First-principles data

Compound, Space group, System, Functional, Remark, Result
"AlEt3 adsorbed on TiN(111), with a full layer of NH in the places of the next N", -, molecularly adsorbed at 1.08 per nm², rev-vdW-DF2, an idealized termination, shortest bond from adsorbate Al to surface N 2.08 angstrom
the gas-phase reaction Pt(MeCp)Me3 + NH3 → Pt(MeCp)Me2(NH2) + CH4, -, -, r2SCAN-D4//PBE0-D3(BJ), not checked against measurements, ΔrH(298 K) 11.6 kJ/mol
decomposition of surface-bound C2H6 to 2 surface-bound CH3 fragments on cobalt/silicon-terminated CoSi(100), -, -, optB88-vdW//rev-vdW-DF2, the same calculation in rev-vdW-DF2 missed its lab check, activation energy (Ea) relative to the adsorbed reactant state 2.23 eV; ETS relative to the gas-phase reactant 1.83 eV
OAc⁻ formation from SiF3(OAc) by gas-phase DEA with loss of neutral SiF3, -, -, ωB97M-V//ωB97X-D3(BJ), not checked against measurements, thermodynamic threshold (T = 0 K) 2.26 eV
Co(CO) adsorbed on Si-terminated CoSi2(111) precovered with 2.7 Co per nm², -, 1.12 nm² cell, rev-vdW-DF2, -, shortest Co–Si bond length between adsorbate and surface 2.26 angstrom; d_min(Co_ads-Co_surf) 2.61 angstrom; intra-adsorbate Co–C bond length 1.76 angstrom; intra-adsorbate C–O bond length 1.16 angstrom
monoclinic hafnium dioxide, -, "nitrogen-for-oxygen substitution, 3-coordinate O site, mean O–Hf bond length 2.08 Å, spin-only moments 1 μB (charge +6) and 0 μB (charge +5), charge +5 in a higher-lying local minimum", DD-r2SCAN, it has rearranged away from the named sites; an unsure charge correction; such values missed their lab check, 0 K emission peak width (FWHM) for capture of a CBM electron by the +6 charge state 0.62 eV
"antipolar orthorhombic Hf0.5Zr0.5O2 (Pbca) with 12.5 cat.% Gd, 6.25 cat.% Ge and charge-compensating oxygen vacancies (3.12% of O sites)", -, "σ = 0, single SQS configuration, Hf13Zr13Gd4Ge2O62", r2SCAN, not checked against measurements, "min(apc, bpc, cpc) 5.068 angstrom; intermediate axis length of the pseudocubic unit cell 5.136 angstrom; largest pseudocubic lattice parameter 5.259 angstrom"
Mg-Sn co-doped wurtzite GaN with 25% Mg and 25% Sn on the cation sites, -, "zero stress, single Ga24Mg12Sn12N48 SQS, monodomain state", PBEsol, "the same calculation in r2SCAN+rVV10 missed its lab check; the gap is narrow, which makes responses unsure", "d33 6.3 pm/V; d31 -2.9 pm/V; d15 -5.2 pm/V; d33,f (clamped film, along c) 4.40 pm/V"
clean W(110) surface, -, "(cyclopentadienyl)tris(dimethylamido)hafnium adsorbed on a full inhibitor layer of 1-hexyne (bound by BuCCH → C6H9* + ½ H2; 5.4 per nm²), less one molecule per cell,, supercell area 1.48 nm², p_gas = 10 Pa", transition-state theory on optB88-vdW//r2SCAN+rVV10, not checked against measurements; with estimated vibrations, "log10 θeq of the intact molecule at 250 °C, neglecting reactions -8.2"
"H-saturated Si(100)-2×1 (two H per dimer, one on each Si)", -, "band of the antisymmetric C-H stretch of CH3 bonded to O (the lower in wavenumber of 2 such; 2 modes per cell) at the reacting site after the step Si-H* + Si(nPr)(OMe)3 → Si-Si(nPr)(OMe)2* + MeOH, in-plane cell area of 1.2 nm²", r2SCAN+rVV10, the product may have lower forms, average interatomic distance in the bonds that stretch 1.096 angstrom; Cartesian IFC between the bonded atoms in the bond direction 28.9 eV/Å²
ruthenium metal, P63/mmc, "solute element Sn at the (0001)-oriented free surface, (01-19) vicinal surface, no reconstruction, A/B step alternation, avg. terrace width 10.5 Å, B step (close-packed edge, triangular microfacet), 1 Sn per 8.1 Å of step length", r2SCAN+rVV10 on rescaled PBEsol geometries, not checked against measurements, "E_terrace − E_step (total energies at the most stable site of each kind, positive if the step is preferred) 0.34 eV; change in step line energy upon Sn segregation from the terrace to the step edge -42 meV/Å; log₁₀(θ_step/θ_terrace) for the most favorable step and terrace sites in the dilute Boltzmann limit at 25 °C 5.8; log₁₀(θ_step/θ_terrace) for the most favorable step and terrace sites in the dilute Boltzmann limit at 200 °C 3.7; log₁₀(θ_step/θ_terrace) for the most favorable step and terrace sites in the dilute Boltzmann limit at 400 °C 2.6"
α-cristobalite SiO2(101) with 4.9 single silanols per nm², -, "Hf atom (in C2H5Cl2HfO2; bonded to 2 O and 2 Cl, and to 2 O of the surface) of the adsorbed product of the step O-HfCl3* + glycol → O-HfCl2(OCH2CH2OH)* + HCl (earlier: HfCl4 binds at O-H and loses Cl as HCl), coverage 0.61 per nm²", PBEsol ΔSCF on r2SCAN+rVV10 geometries, "its lab check passed, but had no case like this; its calibration, in a metal, may not carry over; the product may have lower forms; less sure for a transition metal in a compound", "Hf 4f7/2 core-level binding energy (CLBE, from the surface's pre-adsorption vacuum level, aligned to one measured peak) 22.53 eV"
"monoclinic (P21/c) Hf0.5Zr0.5O2 with Gd on 12.5% of the cation sites, Ti on 6.25% of the cation sites and compensating vacancies on 3.12% of the O sites", -, "stress-free, one quasi-random Hf13Zr13Gd4Ti2O62 cell", HSE06 on r2SCAN+rVV10 geometries, not checked against measurements; the polar phase is strongly distorted; 4f levels left out, "highest occupied state relative to that of the ferroelectric Pca2_1 phase (anion alignment) 0.00 eV; CBM position referenced to the CBM of the polar Pca21 phase, using anion alignment 0.00 eV"
amorphous In-Zn-O with In:Zn = 1:2, -, "In atom (bonded to 5 O; 3.22 Å from the defect) at an O vacancy holding two H (charge 0; as two H on metals; the missing O was bonded to 4 In; nearest metals In at 2.3 Å, In at 2.6 Å, In at 2.6 Å, In at 2.8 Å and Zn at 3.0 Å)", r2SCAN, not checked against measurements; a learned potential made the glass; with the core hole its sign may differ, initial-state indium 1s core-electron binding energy minus its mean value in the film without defects 0.60 eV; change in the atom's initial-state In 1s binding energy on introducing the defect 0.05 eV
"solution-phase oxidation by HO2⁻ of the Si–Ge linkage in Si(GeH3)2(OH)–GeH3 (a cluster mimicking SiGe, with water as solvent)", -, "reactants plus 3 explicit H2O, etchant conc. 1 M, multistep oxidative route", ωB97M-V/SMD//B3LYP-D4, this method missed its lab check, "G(reactant complex) − G(separated reactants) at 25 °C -15.1 kJ/mol; relative Gibbs energy of TS1 (Si-O formation, 25 °C, separated reactants taken as zero) 21.7 kJ/mol; ΔGIM relative to the sum of the isolated reactants (adduct intermediate, T = 25 °C) 0.3 kJ/mol; Gibbs energy at 25 °C of the 2nd TS (forming bond Ge–O, breaking bonds Si–Ge and O–O, one hydrogen transfer) minus that of the separated reactants 17.3 kJ/mol; G_rel of the product complex (25 °C, reference: infinitely separated reactants) -449.7 kJ/mol"
amorphous Al2O3 with 7.2 OH per nm², -, "reaction O-H* + HBpin → O-B(pin)* + H2 (HBpin = pinacolborane), 1.11 nm² cell, gas at 10 Pa", transition-state theory on r2SCAN+rVV10, this method missed its lab check on sticking probabilities; a higher saddle may lie on the way; one patch of a glass that a learned potential made; other bonds change too; the slab has a lower form, log10 of the rate constant of the reverse reaction in s⁻¹ at 250 °C -2.0; log10 of the reaction probability at 250 °C -1.0
indium(III) arsenide, F-43m, "intrinsic-type stacking fault on the (111) plane, in-plane biaxial strain of −2% (negative = compressive)", LDA on r2SCAN geometries, -, "electron potential-energy step across the fault, towards the cation face 0.004 eV"
"metal-insulator-metal stack (amorphous Al2O3, TiN(001) electrodes, O excess of 5.2 atoms/nm²)", -, O atom (bonded to 3 Al at 1.78 to 1.82 Å; 2.7 Å from the defect's centre; 3.8 Å into the amorphous Al2O3 from the electrode's outer plane) at an O vacancy (3.9 Å into the amorphous Al2O3 from the electrode's outer plane) in a stack, PBEsol ΔSCF on r2SCAN geometries, "atoms' shifts narrowly missed their lab check; one small model of the interface; the stack has a lower, rebuilt form; the oxide's binding energies are probably too high", "O 1s binding energy relative to the Fermi level, calibrated to one measured line 531.78 eV"
"H2S/H:4H-SiC(0001), with each top-layer Si bonded to a single H", -, molecularly adsorbed at 1.02 per nm², RPA+rSE@PBEsol//r2SCAN+rVV10, not checked against measurements, adsorption energy (negative if bound) -0.10 eV
gas-phase dissociative ionization e⁻ + Ru(CO)(CNMe) → Ru(CO) + CNMe⁺ + 2 e⁻, -, CNMe: methyl isocyanide, r2SCAN-D4//ωB97X-D3(BJ), not checked against measurements; a ground state's spin is unsure, thermodynamic threshold (T = 0 K) 13.13 eV
gas-phase reaction CoCp(CO)2 → Co(CO)2 + Cp, -, -, CCSD(T)//PBE0-D3(BJ), not checked against measurements; a large T1 diagnostic, reaction enthalpy for bond cleavage at 298 K 395.8 kJ/mol
bare Cu(111), -, "full inhibitor layer of butylphosphonic acid (bound by BuPO3H2 → PC4H10O3* + ½ H2), 1.48 nm² cell, 5.4 molecules per nm²", optB88-vdW//r2SCAN+rVV10, r2SCAN+rVV10 missed its lab check on layers' densities and losses, layer-averaged reaction energy per molecule -1.60 eV; ΔEr of re-attaching the weakest-held molecule -1.60 eV
gaseous LaCp2⁻, -, "singlet, anion of: bis(cyclopentadienyl)lanthanum", B2GP-PLYP-D3(BJ)//ωB97X-D3(BJ), a ground state's spin is unsure, electronic energy difference (triplet minus singlet) 0.05 eV
β-Sr2GeN2, -, r2SCAN-optimized geometry with lattice parameters a < b < c, r2SCAN + spin-orbit coupling, "its Fermi surface is small, so slight doping could change this greatly", areal ballistic conductance for transport normal to the (001) plane 0.0192 ×10¹⁵ S/m²; areal ballistic conductance for transport normal to the (100) plane 0.0348 ×10¹⁵ S/m²; areal ballistic conductance for transport normal to the (010) plane 0.00869 ×10¹⁵ S/m²; areal ballistic conductance for transport normal to the (110) plane 0.0317 ×10¹⁵ S/m²; areal ballistic conductance for transport normal to the (101) plane 0.0329 ×10¹⁵ S/m²; areal ballistic conductance for transport normal to the (011) plane 0.0152 ×10¹⁵ S/m²
Si32P4O74 model of phosphosilicate glass with one phosphorus atom per eight silicon atoms, -, "reaction P=O + HF → P(F)-OH of one molecule with one P=O bond, at one 1.46 Å bond picked for a low transition state, with the attacked P bonded to 4 O, and the double bond's O to 1 P, before the molecule comes", r2SCAN+rVV10, the glass is a bond-switching model, Bader charge on the attacked P atom 3.77 e; net charge of the double-bond O atom (Bader partitioning) -1.48 e
gas-phase dissociative electron attachment e⁻ + SeH(OiPr) → Se(OiPr)⁻ + H, -, -, r2SCAN-D4//ωB97X-D3(BJ), not checked against measurements, thermodynamic threshold (T = 0 K) 1.11 eV
regular Si-N bond near the interface of nitrided SiO2 on Si(001), -, "1.5 Å into the amorphous SiO2 from interface 1, total charge 0, reaction: Si-N + HF → Si-F + H-N", r2SCAN, "one path at one site in one model; may include a change elsewhere in the stack; only H's modes are counted, with one too many at the saddle; not checked against measurements", "ΔZPE of the forward barrier for H 0.020 eV; zero-point energy of the transition state minus that of the reactant state, with deuterium 0.014 eV; ΔZPE of the reverse barrier with hydrogen -0.011 eV; ZPE correction to the reverse activation energy (D) -0.008 eV; ZPE correction to ΔE_rxn with ordinary hydrogen (protium) 0.030 eV; zero-point vibrational energy (ZPVE) correction to the energy of reaction, deuterium case 0.021 eV"
the gas-phase ligand exchange Ir(MeCp)(chd) + Al(CH3)3 → Ir(CH3)(chd) + Al(MeCp)(CH3)2, -, "chd: 1,3-cyclohexadiene", PW6B95-D3(BJ)//ωB97X-D3(BJ), not checked against measurements, reaction enthalpy ΔHr (298 K) 170.4 kJ/mol
gaseous TiCpCl, -, name: chloro(cyclopentadienyl)titanium, PBE0-D3(BJ)//ωB97X-D3(BJ), not checked against measurements; a ground state's spin is unsure, adiabatic electron affinity 0.63 eV; anion VDE 0.68 eV
AlHCl2 adsorbed on Al/Ni-terminated NiAl(110), -, -, rev-vdW-DF2, -, adsorption-induced change in zero-point energy 0.02 eV; total net Bader charge summed over the adsorbate atoms -0.01 e; adsorption-induced work function change at a coverage of one adsorbate per 0.94 nm² 0.46 eV; highest-frequency harmonic mode of the adsorbate 1628 cm^-1
IrSi, Pnma, "free-standing 0.44 nm diameter [100] nanowire, 6 atoms per repeat, as Ir3Si3", r2SCAN, "partly reconstructed from the ideal cut; magnetic here, unlike the bulk, perhaps spuriously", largest local magnetic moment on any atom 0.25 μB; lowest signed atom-resolved magnetic moment (positive along the largest moment) 0.02 μB; sum of local magnetic moments per 6-atom cell 0.52 μB
dipolar dissociation (DD) of an isolated Si(CF3)3 molecule by electron impact to give CF3⁻ and isomerized Si(CF3)2⁺, -, -, r2SCAN-D4//ωB97X-D3(BJ), not checked against measurements, thermodynamic threshold (T = 0 K) 8.38 eV